DFT results

GaAl2Sb2As (P3m1) / optB88-vdW / mean atomic volume: 28.6 Å³ per atom
In<sub>4</sub>SbAs<sub>3</sub> (P-43m), biaxially strained by +3% in the (001) plane / DFT-PBEsol / mean atomic volume: 30.3 Å³ per atom
Cs2YAsSe (P-6m2), +2% biaxial strain in the (0001) plane / SevenNet-l3i5+D3(BJ) (machine-learned potential) / mean atomic volume: 45.2 Å³ per atom
GaAlPAs (Pmm2) / vdW-DF2 / mean atomic volume: 24.0 Å³ per atom